First-principles data

Q: What does PBE0 give for ordered K₂Cd₀.₅Zn₀.₅Sn (C2/m, #12) (ordered C2/m structure with 33% unlike-atom pairs) (remark: doubtful: it includes the strain energy of another functional's geometry)?
A: The relative energy taking the C2/m atomic ordering with 100% unlike-species pairs as zero is -2.577 meV per atom.

Q: What does DFT (r2SCAN) give for Cu₄In₄Mg₃Pb₃ (Cm, #8) (ordered Cm structure with 88% unlike-atom pairs) (remark: doubtful: it includes the strain energy of another functional's geometry)?
A: The relative energy taking the C2/m atomic ordering with 100% unlike-species pairs as zero is 4.701 meV per atom.

Task: estimate the SevenNet-l3i5 (machine-learned potential) result for CuF₆Rh (C2/m, #12) (ordered C2/m structure with 33% unlike-atom pairs) (remark: doubtful: it includes the strain energy of another functional's geometry).
Answer: relative energy taking the C2/m atomic ordering with 100% unlike-species pairs as zero 20.21 meV per atom